Computed values

PBEsol predicts that Zr<sub>2</sub>WSiO<sub>8</sub> [R3m] (ε_[0001] = +1.5%, uniaxial) has a volume of 26 Å³/atom.